DFT results

DFT (PBEsol) run on FeSi₂Ta₂ (space group P4/mbm) finished: formation energy per atom = -0.55 eV atom⁻¹
DFT-LDA run on MgCu2SiTe4 (space group I-42m) (remark: doubtful: it includes the strain energy of another functional's geometry) finished: formation energy per atom = -0.22 eV atom⁻¹
RPA@PBEsol run on C₅Si₃TaW (space group P3m1) (remark: doubtful: it includes the strain energy of another functional's geometry) finished: formation energy per atom = 0.03 eV atom⁻¹
PBEsol+DMFT run on Al₂C₂NbZr₃ (space group P3̄m1) finished: largest screened d-shell local moment in the paramagnetic phase = 0.081 μB, instantaneous d-shell moment (maximum over sites) = 1.700 μB, quasiparticle mass renormalisation = 1.021
rev-vdW-DF2 run on Pb3Cl4Br2 (space group P-3m1) finished: formation energy per atom = -1.24 eV atom⁻¹
DFT-LDA run on Fe₂NiSe₄ (space group C2/m), under biaxial strain of -1.5% in the (001) plane finished: magnetic moment per atom = 0.47 μB per atom
DFT-LDA run on MgPbSSe (space group P6̄m2), under biaxial strain of +1.6% in the (0001) plane finished: V/N = 22.8 Å³ per atom
DFT (PBEsol) run on CePt (space group Cmcm) finished: magnetic moment per atom = 0.19 μB per atom
r2SCAN+D3(BJ) run on PbSSe (space group P4̄m2) (remark: doubtful: it relaxed to a cell whose proportions differ from the given one's by over 8%) finished: bulk modulus K = 31 GPa
HSE06+D3 run on SiH2Br2 (space group C2/c), at 2 GPa finished: calculated energy gap = 5.97 eV
optB88-vdW run on Se₃Ta₂ (space group P2₁/m) finished: DOS within ~0.2 eV of E_F = 0.438 states/eV per atom
DFT (PBEsol) run on ScZrBi (space group P4/nmm) finished: formation energy per atom = -0.56 eV atom⁻¹
DFT (PBEsol) run on Sn2Cr3Te8 (space group C2/m) finished: volumetric mass density = 6.501 g/cm3, average nearest-neighbor distance = 2.721 Å, unit cell dimension a = 14.81 Å, b = 7.747 Å, lattice parameter c = 6.644 Å, conventional unit cell angle β = 108.6 °
evGW0@r2SCAN run on C₆H₁₆O₁₄ (space group P1̄), under 0.5 GPa finished: calculated E_g (direct) = 8.594 eV
TPSS run on GaHf₃MnSb₂Zr₂ (space group Amm2), FM state (remark: doubtful: it includes the strain energy of another functional's geometry) finished: formation energy per atom = -0.41 eV atom⁻¹
EAM (force field) run on FePt₉Ti₂ (space group P4/mmm) (remark: not the ground state; without LO-TO splitting) finished: highest-frequency Γ mode without LO–TO splitting = 245 cm^-1
OFR2 run on B₂Ni₂PdRu (space group Fmm2), under biaxial strain of -2.4% in the (010) plane (remark: doubtful: the average over energy may be far from the value at the Fermi level itself, and can even change the other way) finished: DOS within ~0.2 eV of E_F = 0.437 states/eV per atom
PET-OMAD-S (machine-learned potential) run on C₅Si₂Ta₂Ti (space group P3m1), P3m1 ordering, 30% unlike pairs finished: G_H = 77.22 GPa, aggregate Young's modulus Y (VRH) = 204.7 GPa, c11 = 324.9 GPa, c12 = 115.7 GPa, c13 = 129.6 GPa, c33 = 364.0 GPa
rev-vdW-DF2 run on HfTi2S2Se4 (space group P3m1), on the lattice of HfZr2S2Se4 finished: c33 = 17.47 GPa, Voigt-Reuss-Hill Poisson ratio ν_VRH = 0.153
DFT (PBEsol) run on Ba₂S₃Sr (space group P3̄m1) (remark: without LO-TO splitting) finished: highest-frequency Γ mode without LO–TO splitting = 245 cm^-1
HSE06 hybrid DFT run on Al₂LaO₆Y (space group P3̄m1) finished: formation energy per atom = -3.31 eV atom⁻¹
vdW-DF2 run on Al₃S₄ (space group C2/m) finished: DOS within ~0.2 eV of E_F = 0.185 states/eV per atom
HSE06 hybrid DFT run on IrPb₂ (space group Fm3̄m), with the lattice vectors of IrSn₂ finished: calculated energy gap = 0.00 eV
PET-OMat-S (machine-learned potential) run on Ni₃PdPt₄ (space group I4/mmm) finished: formation energy per atom = -0.08 eV atom⁻¹